First-principles data

When O interstitial near the m-HfO₂(001)/a-SiO₂ interface (6.3 Å into the monoclinic HfO2 from interface 1, bonded to 3 Hf + 1 O at charge +2, bonded to 3 Hf at charge -2) is calculated with TASK (remark: one site in one model; the same calculation in HSE06 missed its lab check), the transition level above valence band of monoclinic HfO2 (+2/0) is 0.60 eV.